{"formula": "Cd2 Hg4 S3 Se3", "sg": "P1, triclinic", "case": "(010) biaxial strain, ε = +2%", "xc": "PBEsol", "energy relative to the unstrained structure [meV per atom]": 5.001, "direction-averaged in-plane stress σip (positive for tension) [GPa]": 1.576}
{"formula": "Ga1 In5 P4 Sb2", "sg": "Cm, monoclinic", "case": "(001) biaxial strain, ε = +1.6%", "xc": "PBEsol", "energy relative to the unstrained structure [meV per atom]": 4.039, "direction-averaged in-plane stress σip (positive for tension) [GPa]": 1.480}
{"formula": "TiWO5", "sg": "Pmc21", "case": "+0.75% uniaxial strain along [100]", "xc": "PBEsol", "energy relative to the unstrained structure [meV per atom]": 0.328, "uniaxial normal stress (compression negative) [GPa]": 1.052}
{"formula": "Cl6 In2 K1 Y1", "sg": "R3, rhombohedral", "case": "+3% shear deformation between [1-100] and [0001]", "xc": "MACE-MPA-0 (machine-learned potential)", "energy relative to the unstrained structure [meV per atom]": 0.471, "shear stress [GPa]": 0.145}
{"formula": "C4 Ca1 O4", "sg": "I4_1/amd, tetragonal", "case": "uniaxial ε_[100] = +1.6%, ε⊥ = 0", "xc": "r²SCAN", "energy relative to the unstrained structure [meV per atom]": 0.991, "uniaxial normal stress (compression negative) [GPa]": 1.781}
{"formula": "In2GaAlN4", "sg": "Imm2", "case": "+2% biaxial strain in the (001) plane", "xc": "GFN1-xTB (tight binding)", "energy relative to the unstrained structure [meV per atom]": 3.319, "direction-averaged in-plane stress σip (positive for tension) [GPa]": 1.723}
{"formula": "Ge2 Se3 Sn4 Te3", "sg": "P2/m, monoclinic", "case": "(001) biaxial strain, ε = +0.5%", "xc": "LDA", "energy relative to the unstrained structure [meV per atom]": 0.364, "direction-averaged in-plane stress σip (positive for tension) [GPa]": 0.437}
{"formula": "Al5 Co4 Cu1", "sg": "R-3m, rhombohedral", "case": "(0001) biaxial strain, ε = +2%", "xc": "EAM (force field)", "energy relative to the unstrained structure [meV per atom]": 6.796, "direction-averaged in-plane stress σip (positive for tension) [GPa]": 3.802}
{"formula": "Hf2Co3Ni4", "sg": "C2/m", "case": "-2.4% biaxial strain in the (010) plane", "xc": "SevenNet-l3i5 (machine-learned potential)", "energy relative to the unstrained structure [meV per atom]": 12.92, "direction-averaged in-plane stress σip (positive for tension) [GPa]": -6.789}
{"formula": "MgAl2O4 spinel", "sg": "Fd-3m", "case": "-1% biaxial strain in the (110) plane", "xc": "rigid-ion Morse (force field)", "energy relative to the unstrained structure [meV per atom]": 2.164, "direction-averaged in-plane stress σip (positive for tension) [GPa]": -3.693}
{"formula": "Ge1 Mn2 V1", "sg": "P4/mmm, tetragonal", "case": "(100) biaxial strain, ε = -1.2%", "xc": "MACE-MPA-0 (machine-learned potential)", "energy relative to the unstrained structure [meV per atom]": 3.412, "direction-averaged in-plane stress σip (positive for tension) [GPa]": -3.847}
{"formula": "In1 O4 W1", "sg": "P-3m1, trigonal", "case": "(10-10) biaxial strain, ε = -3%", "xc": "r²SCAN", "energy relative to the unstrained structure [meV per atom]": 7.396, "direction-averaged in-plane stress σip (positive for tension) [GPa]": -1.948}